DFT results

Si, nitrogen–carbon complex (N_i–C_i), charge 0, spin 1/2, about Cs symmetry, nucleus: Si with 1 C at 1.79 Å and 3 Si at 2.33 to 2.39 Å, 1.79 Å from the atom with the most spin by PBEsol on HSE06 geometries → ∫(ρ↑ − ρ↓) dV over the atom's Voronoi cell 0.026 electrons
3C-SiC (space group F-43m, #216), vacancy–oxygen complex (V_Si–O_C), 3C polytype, charge +1, spin 3/2, about C3v symmetry, nucleus: C with 3 Si at 1.84 to 1.85 Å, with the most spin, mean of 3 alike by r2SCAN on HSE06 geometries (remark: a state with opposed spins is lower; not HSE06's ground state) → ∫(ρ↑ − ρ↓) dV over the atom's Voronoi cell 0.763 electrons